Formula & Space group & Case & Theory & Remark & Result \\
\hline
Ti3MoC3 & Cmcm & - & DFT-r2SCAN & - & bulk modulus 246 GPa \\
Sc$_{2}$NiIr$_{5}$B$_{2}$ & P4/mbm, No. 127 & - & DFT-r2SCAN & - & largest atomic moment 1.03 μB; magnetisation 0.00 T; size of the spin polarisation at Fermi level 0.00 %; lead of parallel spins over the best other order -17 meV per magnetic atom \\
HfTeSe & P3m1 & - & r²SCAN+rVV10 & - & shear modulus 22 GPa; Young's modulus 53 GPa \\
Rb2PdF5 & P4/mmm & - & DFT-HSE06 & - & calculated band gap 3.0 eV \\
WBe$_{8}$Sn$_{3}$Si$_{4}$As$_{16}$ & I$\bar{4}$, No. 82 & - & DFT-r2SCAN & the magnetic order is undecided & largest atomic moment 1.13 μB; magnetisation 0.04 T; lead of parallel spins over the best other order -5 meV per magnetic atom \\
Sm2Te5 & Cmcm & - & r²SCAN+rVV10 & - & barrier to sliding 3.86 meV/Å²; barrier to sliding, at the harder gap if there are two 3.86 meV/Å² \\
Fe$_{7}$Rh & Im$\bar{3}$m, No. 229 & (100) face & DFT-r2SCAN & - & surface energy 2.5 J/m2 \\
TmCrO$_{3}$ & Pnma, No. 62 & (121) face & r²SCAN+U+rVV10 & about 0.3 eV less on a face of like energy; 4f levels left out & semilocal electron affinity 3.05 eV; semilocal ionisation energy 6.08 eV \\
MnSn$_{8}$Ge$_{7}$F$_{48}$ & Fmmm, No. 69 & - & r²SCAN0 & the magnetic order is undecided & largest atomic moment 2.62 μB; magnetisation 0.03 T \\
BiP$_{5}$ & P$\bar{1}$, No. 2 & (001) face & r²SCAN+rVV10 & - & surface energy 0.3 J/m2 \\
orthorhombic perovskite CaMnO$_{3}$ & - & (010) face & r²SCAN+U+rVV10 & may be polar & surface energy 1.7 J/m2 \\
BaFe2Al9 & P6/mmm & - & DFT-r2SCAN & - & largest atomic moment 1.19 μB; magnetisation 0.00 T; size of the spin polarisation at Fermi level 0.00 %; lead of parallel spins over the best other order -27 meV per magnetic atom \\
BiInTe & Pbam, No. 55 & - & r²SCAN+rVV10 & - & volume 35 Å³/atom \\
BaNiTeO$_{6}$ & P312, No. 149 & (11$\bar{2}$1) face, no spin & DFT-r2SCAN & - & surface energy 1.3 J/m2 \\
LaNi$_{4}$B & P6/mmm, No. 191 & (11$\bar{2}$2) face, no spin & r²SCAN+rVV10 & - & work function 3.6 eV \\
Sc$_{6}$WO$_{12}$ & R$\bar{3}$, No. 148 & ion: O, by: vacancy, directions: 1 & a learned potential (on structures that it relaxed and DFT didn't) & - & migration barrier for O by vacancies along the easiest path, by a learned potential 1.09 eV \\